PBEsol on HSE06 geometries run on monoclinic InGaZnO4 (space group P2/m), Se_{O} defect, Ga and Zn ordered in rows, charge +3, spin 1/2, on the O site with 1 Ga and 3 In at a mean 2.15 Å, about C1 symmetry, nucleus: In with 5 O at 2.08 to 2.25 Å and 1 Se at 2.89 Å, 2.89 Å from the atom with the most spin (remark: this charge is never the stable one; the isotropic part lacks core polarization) finished: Fermi contact hyperfine parameter a of ¹¹⁵In = 46.6 MHz, axial component of the ¹¹⁵In hyperfine tensor, (A∥ − a_iso)/2 = 3.47 MHz
transition-state theory on HSE06-D3(BJ)//r²SCAN+rVV10 run on a-HfO2 with a surface OH coverage of 6.7 per nm², reaction Hf(NEtMe)4 → HfC12H32N4(H)* (in which the surface's O-H bond parts, with what it took from the surface in brackets; Hf(NEtMe)4 = tetrakis(ethylmethylamido)hafnium) at a full inhibitor layer of bis(dimethylamino)dimethylsilane (bound by SiMe2(NMe2)2 + H* → SiC4H12N* + C2H7N; 1.7 per nm²), less one molecule per cell,, 1.19 nm² cell, gas at 10 Pa (remark: not checked against measurements; a product has no bond to the surface, and might desorb; crowded by its periodic images; one patch of a glass that a learned potential made; the product can fall back, so it assumes a further step that takes 1 s; with estimated vibrations) finished: lg(r_net / s⁻¹) per site, competing pathways excluded, T = 150 °C = -3.3, lg(r_net / s⁻¹) per site, competing pathways excluded, T = 250 °C = -4.1, lg(r_net / s⁻¹) per site, competing pathways excluded, T = 350 °C = -6.6
transition-state theory on optB88-vdW//r²SCAN+rVV10 run on bare W(110) slab, reaction Mo(PhEt)2 → C16H19Mo* + H* (by C-H scission; Mo(PhEt)2 = bis(ethylbenzene)molybdenum) at a full inhibitor layer of butanal (bound by butanal → C4H7O* + ½ H2; 4.0 per nm²), less one molecule per cell,, 1.48 nm² cell, gas at 10 Pa (remark: not checked against measurements; with estimated vibrations) finished: Arrhenius parameter E_a for the rate constant from the adsorbed state at 250 °C = 0.38 eV, decadic logarithm of the rate coefficient in s⁻¹ for reaction out of the adsorbed state at 250 °C = 7.9, lg(k_rev/s⁻¹), T = 250 °C = 4.8, log10 of the reactive sticking coefficient at 250 °C = -0.1
HSE06-D3(BJ)//r²SCAN+rVV10 with a ωB97M-V cluster correction run on (101)-oriented α-cristobalite SiO2 with 4.9 single surface silanol groups per square nanometer, etch step (*O)2(*S)SiF + HF(g) → (*O)2SiF2 + *SH (HF breaking the Si-S back bond; S in place of one of the site's O neighbours), 1.63 nm² cell (remark: not checked against measurements) finished: energy of adsorption before reaction (negative = favourable) = -0.70 eV, E_rxn (product minus isolated reactants) = -0.12 eV
transition-state theory on PBE0-D3(BJ) run on gas-phase reaction P(OiPr)3 → P(OH)(OiPr)2 + propene (remark: not checked against measurements) finished: base-10 logarithm of the high-pressure limiting rate constant (in s⁻¹) at 200 °C = -11.8, base-10 logarithm of the high-pressure limiting rate constant (in s⁻¹) at 300 °C = -7.3, base-10 logarithm of the high-pressure limiting rate constant (in s⁻¹) at 400 °C = -4.1
PBEsol + dilute-defect thermodynamics run on hexagonal Zr4Al3 (space group P6/mmm), Vac_{Zr} defect, site of multiplicity 2 and symmetry 6mm (remark: the same calculation in r2SCAN missed its lab check on diffusion in compounds) finished: effective defect formation energy E_f,eff from the local Arrhenius slope of concentration at 300 °C, stoichiometric compound = 2.25 eV, Arrhenius formation energy at 300 °C in Al-rich material (0.2 at.% excess Al) = 1.65 eV, Arrhenius formation energy at 300 °C in Zr-rich material (0.2 at.% excess Zr) = 2.86 eV
CCSD(T)//ωB97X-D3(BJ) run on gas-phase electron-impact dissociative ionization ZrClI + e⁻ → Cl⁺ + ZrI + 2e⁻ (remark: not checked against measurements; a ground state's spin is unsure) finished: 0 K thermochemical threshold energy = 18.32 eV
r²SCAN+rVV10//rev-vdW-DF2 run on an adlayer of CH2CHCH2 on Co/Si-terminated CoSi2(110), 1.21 nm² cell (remark: not checked against measurements; the surface itself rearranges; a forced packing, past saturation) finished: average formation energy per adsorbate with respect to CH4 and H2 gases, 8.2 adsorbates/nm² = 3.82 eV
optB88-vdW//rev-vdW-DF2 run on CF3CHO/Ru(0001) (remark: the same calculation in rev-vdW-DF2 missed its lab check) finished: adsorption energy, with more negative values meaning stronger binding = -1.62 eV, E_f (vs. H2O(g), CH4(g), HF(g), H2(g)) = 3.06 eV
harmonic transition-state theory on rev-vdW-DF2 run on reaction Mo((CH3)3CN)2(N(CH3)2)* → Mo((CH3)3CN)2* + N(CH3)2* on Mo/N-terminated β-Mo2N(001) (remark: this method missed its lab check on barriers; the program warned about an electronic state) finished: log10 k_fwd (s⁻¹) at 200 °C = 6.7, log10 k_fwd (s⁻¹) at 300 °C = 7.9, log10 k_fwd (s⁻¹) at 400 °C = 8.8, log₁₀(k_−1/s⁻¹), reverse step, per site with θ = 1 for each reacting adsorbate, T = 300 °C = 5.8
harmonic transition-state theory on RPBE//rev-vdW-DF2 run on the reaction NH* + O* → OH* + N* on Si-terminated MnP-type RhSi(011) (axes b < a < c) (remark: a lower minimum lies just before the saddle) finished: log10 of the forward rate coefficient in s⁻¹ per surface site at 200 °C, for unit coverages of the reactants = 13.0, log10 of the forward rate coefficient in s⁻¹ per surface site at 300 °C, for unit coverages of the reactants = 13.1, log10 of the forward rate coefficient in s⁻¹ per surface site at 400 °C, for unit coverages of the reactants = 13.1
rev-vdW-DF2 run on cyclo[C(CH2CH3)(SiCl2)CHCHCHCH](ads) → cyclo[C(CH2CH3)(SiCl)CHCHCHCH](ads) + Cl(ads) on the Ni-terminated (100) surface of δ-Ni2Si, indexed with b < a < c finished: breaking Si-Cl bond distance at the TS = 3.01 Å, magnitude of the TS imaginary frequency with the slab atoms held fixed = 73 cm-1, net Bader charge of the adsorbate at the transition state = -0.27 e, zero-point energy contribution to the forward activation barrier = -0.02 eV
r2SCAN run on Al,Ge-codoped polar orthorhombic (Pca2_1) Hf0.5Zr0.5O2 with Al on 6.25% and Ge on 3.12% of the cation sites and compensating vacancies on 1.56% of the O sites, stress-free, one quasi-random Zr15Hf14Al2GeO63 cell, single domain, axis 1 the long one and 3 along the polarization as counted from fluorite (remark: not checked against measurements) finished: stiffness coefficient C44 = 72 GPa, stiffness coefficient C55 = 41 GPa, stiffness coefficient C66 = 87 GPa
a collision-limit estimate on ωB97M(2)//PBE0-D3(BJ) with Lindemann falloff run on gas-phase reaction CH3N(CH3)CHO → CH3N(CH2)CHO + H (remark: not checked against measurements) finished: log₁₀ k_ub (s⁻¹), upper bound at T = 300 °C and p(N2) = 100 Pa = -18.9
rev-vdW-DF2//r²SCAN+rVV10 run on Cl-covered Si(001)-2×1, reaction GeH4(g) + Cl* → GeH3* + HCl(g) (exchange with a surface group; the two bonds swap partners) at a surface Si atom, 2.36 nm² cell (remark: not checked against measurements; includes a rearrangement after desorption) finished: product desorption energy = -0.17 eV
RPBE on r²SCAN+rVV10 geometries run on single Mo atom on suspended single-layer GaSe with one V_Se in the top face (remark: the same calculation in r2SCAN+rVV10 missed its lab check; the top is a crossing of two electronic states) finished: saddle-point energy for permeation relative to the free atom = -0.58 eV, transition-state energy for passing through the sheet, relative to an adatom on the pristine sheet = -0.27 eV
PBEsol run on polar orthorhombic (Pca21) ZrO2 with Fe on 6.25% of the cation sites and compensating vacancies on 1.56% of the O sites, stress-free, one quasi-random Zr30Fe2O63 cell (remark: not checked against measurements) finished: bulk modulus K (VRH) = 200 GPa, Hill-averaged shear modulus = 91 GPa
HSE06 run on interstitial H in amorphous In-Ga-Zn oxide (In:Ga:Zn = 1:4:1), mean over 3 sites with 1 In around the site, Fermi level at the conduction band minimum, against ½H2 (remark: a learned potential made the glass; not checked against measurements) finished: E_f (q = -1, hydride only at q = -1) = 1.20 eV
B3LYP-D4/C-PCM with no outer waters run on [Ru(C4H5NO4)(H2O)3]+ in aqueous media, octahedral, doublet, ligand bound by 1 amine N and 2 carboxyl O; ligand, in any protonation state: L-aspartate finished: O–H bond length of the H with the most positive partial charge = 0.973 Å, zero-point energy = 472.2 kJ mol⁻¹, coordination number of Ru = 6
B2GP-PLYP-D3(BJ)//ωB97X-D3(BJ) run on dissociative electron ionisation of isolated Ir(PF3) (products: Ir⁺, PF3, 2 e⁻) (remark: not checked against measurements; a ground state's spin is unsure) finished: 0 K thermochemical threshold energy = 11.60 eV
rev-vdW-DF2 run on one antimony atom incorporated on the iridium sublattice of IrSi at 0.8 Å below the silicon-terminated (011) face, axes b < a < c, Sb relaxes off the site (remark: metastable, as the impurity lies lower away from the site) finished: Sb height above the topmost atoms of the clean surface = 0.91 Å, Sb off-centering distance = 1.92 Å, nearest-neighbor Sb–Ir distance = 2.63 Å, nearest-neighbor Sb–Si distance = 2.87 Å, net Bader charge of Sb = 0.36 e, maximum relaxation distance of any host atom = 0.22 Å
HSE06 run on Ga0.75Sc0.25N (wurtzite), La content 12.5% of cation sites, stress-free, one quasi-random Ga30Sc12La6N48 cell (remark: not checked against measurements) finished: static k value perpendicular to the c-axis at fixed strain = 12.20, ε_∥(0) for E ∥ c at fixed strain = 15.65
DD-PBE0 on HSE06 geometries run on α-Al2O3 (space group R-3c), C_{Al} defect, charge +2, spin 1/2, about C1 symmetry, nucleus: Al with 6 O at 1.85 to 1.97 Å, 3.36 Å from the atom with the most spin finished: ²⁷Al quadrupolar coupling constant = 2.01 MHz, Voronoi atomic spin population ρ = -0.001 electrons
HSE06-D3(BJ)//r²SCAN+rVV10 run on hydroxylated (-111) surface of monoclinic ZrO2, with 4.5 bridging OH groups per nm², reaction O-H* + Ru(PhEt)(Et-chd) → O-Ru(Et-chd)(PhEt·H)* (Ru(PhEt)(Et-chd) = (1-ethyl-1,4-cyclohexadiene)(ethylbenzene)ruthenium), 1.33 nm² cell (remark: r2SCAN+rVV10 missed its lab check on barriers; a higher saddle may lie on the way; a lower path may exist) finished: energy barrier with respect to the adsorbed state = 2.24 eV, apparent barrier (transition state vs. separated reactants) = 0.89 eV
LAK on r²SCAN geometries run on amorphous In-Ga-Zn oxide (In:Ga:Zn = 2:2:1), O atom (bonded to 2 In, 1 Ga and 1 Zn; 3.46 Å from the defect) at interstitial H (charge -1; as a hydroxyl; nearest metals Zn at 2.3 Å, Ga at 2.4 Å, Ga at 2.4 Å, In at 2.8 Å and In at 2.9 Å) (remark: such values missed their lab check; a learned potential made the glass; it may ionize in a larger cell; metals trap two of the electrons, and in HSE06 such forms are almost never as stable as charge +1) finished: ¹⁷O NMR quadrupolar coupling parameter C_Q = -2.70 MHz
DD-r²SCAN run on diamond-cubic Ge (space group Fd-3m), N_{Ge} defect, net spin 0 μB at charge +1 and 1 μB at charge 0 (remark: from an extrapolated curve; such barriers missed their lab check, and real ones can be far lower) finished: classical electron-capture energy barrier from the crossing of the configuration-coordinate curves, initial charge +1 = 2.27 eV
r²SCAN-D4/SMD//B3LYP-D4 with no outer waters run on aqueous conversion of [Zn(NH3)3(H2O)3]²⁺ (distorted octahedral, singlet) to [Zn(NH3)3(H2O)]²⁺ (tetrahedral, singlet), balanced by liquid water (remark: not checked against measurements) finished: standard-state Gibbs free energy change (25 °C) = -15.9 kJ mol⁻¹
r2SCAN run on excess Ca atom dissolved in methylated organosilicate (SiCOH), one –CH3 per Si, charge +2, mean over cells' lowest sites (remark: the glass is a bond-switching model) finished: net Bader charge of Ca = 1.67 e, M_tot = 0 μB
r²SCAN-D4/SMD//B3LYP-D4 with no outer waters run on complex formation equilibrium [In(H2O)6]³⁺ + C3H2O4²⁻ ⇄ [In(C3H2O4)(H2O)4]⁺ + 2 H2O in aqueous medium, ligand, in any protonation state: malonate (remark: the same calculation in ωB97M-V/SMD missed its lab check; the method's mean absolute error on like measurements is 8.8 log units) finished: log K for binding at 25 °C = 21.1
optB88-vdW//rev-vdW-DF2 run on the reaction Mo((CH3)3CN)* → Mo(CH3C(CH2)(CH3)N)* + H* on Mo(321) (remark: the same calculation in rev-vdW-DF2 missed its lab check) finished: activation barrier relative to the adsorbed reactant = 0.83 eV
B2GP-PLYP-D3(BJ)//ωB97X-D3(BJ) run on gas-phase dissociation InMe(NMe3) → In(NMe3) + CH3 (remark: not checked against measurements) finished: bond dissociation energy (BDE) at 0 K = 2.23 eV
r2SCAN run on a-In-Ga-O (cation ratio In:Ga = 1:2), In atom (neighbours O at 2.12, 2.12, 2.13, 2.17, 2.39 and 2.47 Å; nearest metal Ga at 3.19 Å; 4.44 Å from the defect) at an O vacancy (charge +1; the missing O was bonded to 3 Ga; nearest metals Ga at 1.6 Å, Ga at 1.9 Å, Ga at 2.2 Å, In at 3.2 Å and Ga at 3.7 Å) (remark: a learned potential made the glass; this form is never the stable one in HSE06) finished: s-orbital spin population in the atom's PAW sphere = 0.005 electrons, p-electron spin moment of the atom within its PAW sphere = 0.003 electrons, local d spin magnetization in the PAW sphere = 0.001 electrons